Computed values

Calculations on tetragonal SrLu2S2H4 (I4/mmm, No. 139) (under uniaxial strain of +1% in the [100] direction, other dimensions fixed) with LDA yield a calculated energy band gap of 0.0 eV.

Calculations on In3Ga3AlP7 (R3m) with BEEF-vdW yield a calculated energy band gap of 1.0 eV.

Calculations on tetragonal InGeS (P4/nmm, No. 129) with HSE06 yield a calculated energy band gap of 0.0 eV.

Calculations on trigonal Cu2HfP2 (P-3m1, No. 164) (at 8 GPa) with HSE12s yield a calculated energy band gap of 0.0 eV.